Computed values

Q: What does r2SCAN+rVV10 give for tetragonal IrMgBa4Li2O6F6 (space group I4/mmm)?
A: The shear modulus is 65 GPa and the Young's modulus is 160 GPa.